WF* → W* + F* on W(110) | r2SCAN+rVV10//rev-vdW-DF2 (remark: this method puts whole depositions too far uphill) | reaction energy E_rxn, non-interacting separate adsorbates: 0.65 eV
dissociation of adsorbed CN into C and N adatoms on the Si-terminated CoSi2(111) surface | r2SCAN+rVV10//rev-vdW-DF2 (remark: not checked against measurements; the surface itself rearranges) | reaction energy E_rxn, non-interacting separate adsorbates: 1.58 eV
bare Mo(110), reaction Mo(NMe2)4 → C8H23MoN4* + H* (by C-H scission; Mo(NMe2)4 = tetrakis(dimethylamido)molybdenum), 1.12 nm² cell | r2SCAN+rVV10 (remark: not checked against measurements; other bonds change too) | reaction energy with the products still adsorbed and the surface annealed, referenced to the separated reactants: -5.67 eV
dissociation of adsorbed CHNH2 into CHNH* and H* on Si-terminated Mo3Si(110) | r2SCAN+rVV10//rev-vdW-DF2 (remark: not checked against measurements) | reaction energy E_rxn, non-interacting separate adsorbates: 0.37 eV
a-Si3N4 with 4.3 NH2/nm² and 4.3 NH/nm², reaction NH2* + Hhfac → hfac* + NH3 (Hhfac = hexafluoroacetylacetone (enol)), simulation cell cross-section 1.16 nm² | HSE06-D3(BJ)//r2SCAN+rVV10 (remark: not checked against measurements; its edge-sharing tetrahedra may be unusually reactive; one patch of a glass that a learned potential made; the slab has a lower form) | reaction energy before product desorption, relative to the separated reactants: -0.74 eV | overall energy change of reaction from isolated reactants to isolated products: -0.64 eV | energy required to desorb the gaseous product: 0.10 eV
decomposition of chemisorbed or physisorbed CH3N(CH3)CH2C to surface-bound CH3N(CH3)CHC and H on Al/Ni-terminated NiAl(110) | optB88-vdW//rev-vdW-DF2 (remark: not checked against measurements) | reaction energy E_rxn, non-interacting separate adsorbates: 0.10 eV
amorphous SiO2 surface with a Si-CH3 density of 4.1 nm⁻², reaction SiMe3(NMe2) → SiMe3* + NMe2* (opening one of the surface's Si-O bonds; SiMe3(NMe2) = (dimethylamino)trimethylsilane), simulation cell cross-section 1.45 nm² | HSE06-D3(BJ)//r2SCAN+rVV10 (remark: not checked against measurements; may include the release of crowding strain; one patch of a glass that a learned potential made; the slab may have a lower form) | reaction energy before product desorption, relative to the separated reactants: 0.86 eV
the reaction Mo(NH)(OH)Cl* → Mo(NH)Cl* + OH* on Mo/N-terminated β-Mo2N(001) | RPBE//rev-vdW-DF2 (remark: this method puts whole depositions too far uphill) | reaction energy E_rxn, non-interacting separate adsorbates: 0.22 eV
the reaction CH3NH* → CH3* + NH* on Si-terminated C54-TiSi2(111) | optB88-vdW//rev-vdW-DF2 (remark: not checked against measurements) | reaction energy E_rxn, non-interacting separate adsorbates: -0.29 eV
dissociation of adsorbed SiHCl into SiCl* and H* on Si-terminated NbSi2(10-12) | RPBE//rev-vdW-DF2 (remark: not checked against measurements) | reaction energy E_rxn, non-interacting separate adsorbates: -0.32 eV
hydrogenated amorphous silicon carbide (SiC:H) with 42% H (modelled as Si40C44H60), reaction Si-C + H2O → Si-OH + H-C of one molecule with one Si-C bond, at one 1.9 Å bond picked for a low transition state, with the attacked Si bonded to 4 C, and the leaving C to 4 Si at angles of 86°, 121° and 122° to the bond | rev-vdW-DF2 on r2SCAN+rVV10 geometries (remark: the same calculation in r2SCAN+rVV10 missed its lab check on reaction energies; the glass is a bond-switching model) | reaction energy relative to the gas-phase molecule and the pristine glass (negative = exothermic): 0.86 eV
the reaction Co(tmeda)Cl2* → Co(CH3N(CH2)CH2CH2N(CH3)CH3)Cl2* + H* on Co/Si-terminated CoSi(100), tmeda: tetramethylethylenediamine | optB88-vdW//rev-vdW-DF2 (remark: this method puts whole depositions too far uphill) | reaction energy E_rxn, non-interacting separate adsorbates: 0.53 eV
clean GaN(10-10) surface, reaction Si (adatom) + Ga (top layer) → Si (top layer) + Ga (adatom) (an adatom's exchange into the top layer), periodic surface cell, 1.32 nm² | RPBE//r2SCAN+rVV10 (remark: not checked against measurements) | net energy change on reaction, ΔE: -1.75 eV
clean In2O3(111) surface of the bixbyite phase, ligand transfer O* + TiF4 → O-TiF3* + F*, which hands F to a top In atom (originally bonded to 5 O), 1.78 nm^2 surface supercell | RPBE//r2SCAN+rVV10 (remark: not checked against measurements; the ligand ends on another atom) | ΔE from the separated reactants to the product: -0.57 eV | best-site reaction energy, ΔE_r, with the separated reactants as the zero of energy: -0.53 eV
amorphous Al2O3 with 7.2 OH per nm², reaction OH* + EtSH → SEt* + H2O (EtSH = ethanethiol), 1.11 nm² cell | optB88-vdW//r2SCAN+rVV10 (remark: not checked against measurements; one patch of a glass that a learned potential made; other bonds change too; the slab has a lower form) | reaction energy before product desorption, relative to the separated reactants: -0.09 eV | overall energy change of reaction from isolated reactants to isolated products: 0.94 eV | energy required to desorb the gaseous product: 1.03 eV
Ti(NH2)(HI)I3* → Ti(NH2)I3* + HI* on N/Ti-terminated TiN(100) | RPBE//rev-vdW-DF2 (remark: this method puts whole depositions too far uphill; a pose with a barely broken bond is lower) | reaction energy E_rxn, non-interacting separate adsorbates: -1.20 eV
the reaction AlH(CH3)2F* → AlH(CH3)F* + CH3* on Al-terminated γ-TiAl(110) | RPBE//rev-vdW-DF2 (remark: this method puts whole depositions too far uphill) | reaction energy E_rxn, non-interacting separate adsorbates: 0.17 eV
clean copper (111) surface, reaction [C2F3O2]* + Ru(tmm)(CO)3 → [C2F3O2]Ru(tmm)(CO)2* + CO (Ru(tmm)(CO)3 = tricarbonyl(trimethylenemethane)ruthenium) at a full inhibitor layer of CF3COOH (bound by CF3COOH → C2O2F3* + ½ H2; 6.1 per nm²), less one molecule per cell,, simulation cell cross-section 1.48 nm² | r2SCAN+rVV10 (remark: not checked against measurements) | reaction energy before product desorption, relative to the separated reactants: 1.54 eV | overall energy change of reaction from isolated reactants to isolated products: 1.56 eV
the reaction Al(C2H5)Cl2* → Al(C2H5)Cl* + Cl* on Al-terminated Al3Ti(110) | rev-vdW-DF2 (remark: this method puts whole depositions too far uphill) | reaction energy E_rxn, non-interacting separate adsorbates: 0.21 eV
silicon-rich hydrogenated amorphous silicon nitride (SiN:H) with 13% H (modelled as Si52N56H16), reaction Si-N + HF → Si-F + H-N of one molecule with one Si-N bond, mean over 3 typical bonds | r2SCAN on r2SCAN+rVV10 geometries (remark: the same calculation in r2SCAN+rVV10 missed its lab check on reaction energies; the glass is a bond-switching model; many such bonds gave no path; at some sites the attacked bond doesn't fully break) | reaction energy relative to the gas-phase molecule and the pristine glass (negative = exothermic): 0.72 eV
reaction Si3H8* + Cl* → SiH3SiH2SiH2* + HCl* on Mo/Si-terminated tetragonal MoSi2(110) | RPBE//rev-vdW-DF2 (remark: not checked against measurements; an adsorbate has partly split; a bond is so stretched that an adsorbate may be little more than its pieces) | reaction energy E_rxn, non-interacting separate adsorbates: 1.04 eV
a-HfO2 (6.7 OH/nm²), reaction MoO2Cl2 → MoO2Cl* + Cl* at a full inhibitor layer of (dimethylamino)trimethylsilane (bound by SiMe3(NMe2) + H* → SiC3H9* + C2H7N; 2.5 per nm²), simulation cell cross-section 1.19 nm² | HSE06-D3(BJ)//r2SCAN+rVV10 (remark: not checked against measurements; in the adsorbed product the ligand only bridges to the surface; one patch of a glass that a learned potential made) | reaction energy before product desorption, relative to the separated reactants: -0.76 eV
reaction Hf(N(CH3)2)(NH2)* → Hf(HN(CH3)2)(NH)* on Hf/N-terminated HfN(100) | optB88-vdW//rev-vdW-DF2 (remark: this method puts whole depositions too far uphill; the program warned about an electronic state) | reaction energy E_rxn, non-interacting separate adsorbates: 1.20 eV
otherwise H-covered Si(001)-2×1 with unrebonded SB steps, reaction SiCl2(g) → SiCl2* (addition to dangling bonds; the Si atom bridges the two sites) at two neighbouring atoms of a step's edge (bare Si and bare Si), 4.73 nm² cell | r2SCAN+rVV10 (remark: not checked against measurements) | ΔE_rxn from the separated reactants to the product: -2.46 eV
(0001) surface of ruthenium carrying 1.0 O per nm² on the terrace, etch step *RuO3 + *O → RuO4(g) (the Ru is an adatom, and takes O from the terrace), 1.01 nm^2 surface supercell | RPBE//r2SCAN+rVV10 (remark: not checked against measurements) | reaction energy to the separated products: 3.70 eV | energy change of the surface reaction up to the adsorbed products, without desorption: 1.20 eV | ΔE_des of the gaseous product: 2.50 eV
surface reaction CH2CHCHCH2O_ads → CH2CHCHCHO_ads + H_ads on single-crystal Rh(211) | rev-vdW-DF2 (remark: not checked against measurements) | reaction energy E_rxn, non-interacting separate adsorbates: -0.78 eV
bare Pt(111), reaction MoO2Cl2 → MoO2Cl* + Cl* at a full inhibitor layer of aniline (bound by aniline → aniline*; 1.8 per nm²), 1.67 nm² cell | rev-vdW-DF2//r2SCAN+rVV10 (remark: not checked against measurements) | reaction energy before product desorption, relative to the separated reactants: -1.51 eV
the reaction Ta(NH3)F4* → TaF4* + NH3* on N-terminated ε-TaN(10-11) | optB88-vdW//rev-vdW-DF2 (remark: this method puts whole depositions too far uphill) | reaction energy E_rxn, non-interacting separate adsorbates: -0.56 eV
hydroxylated monoclinic ZrO2(-111), with 4.5 bridging OH per nm², carrying the product of MoCl5 → MoCl4* + Cl*, reaction MoCl4* + H2 → MoHCl3* + HCl, 1.33 nm² cell | rev-vdW-DF2//r2SCAN+rVV10 (remark: not checked against measurements; the precursor's own reaction is doubtful; the reference surface relaxed to a lower form) | reaction energy before product desorption, relative to the separated reactants: 1.27 eV | overall energy change of reaction from isolated reactants to isolated products: 1.55 eV | energy required to desorb the gaseous product: 0.27 eV
decomposition of chemisorbed or physisorbed IrCl(CO)2 to surface-bound Ir(CO)2 and Cl on Al/Ir-terminated IrAl(110) | r2SCAN+rVV10//rev-vdW-DF2 (remark: this method puts whole depositions too far uphill) | reaction energy E_rxn, non-interacting separate adsorbates: -0.30 eV
a-SiCN:H with 39 at.% H (modeled as Si36N22C28H54), reaction Si-CH3 + HF → Si-F + CH4 of one molecule with one Si-CH3 bond, single typical site: bond length 1.86 Å, Si under attack with 3 N and 1 C neighbors, departing C with 3 H and 1 Si neighbors and angles to the bond of 109°, 112° and 113° | r2SCAN+rVV10 (remark: this method missed its lab check on reaction energies; the glass is a bond-switching model) | reaction energy (relative to the gas-phase molecule and pristine glass, by-product in the gas phase, negative if exothermic): -1.68 eV
CH3N(CH)CHCHN(CH2)CH2(ads) → CH3N(C)CHCHN(CH2)CH2(ads) + H(ads) on Ni-terminated δ-Ni2Si(100) (axes b < a < c) | optB88-vdW//rev-vdW-DF2 (remark: not checked against measurements) | reaction energy E_rxn, non-interacting separate adsorbates: 0.55 eV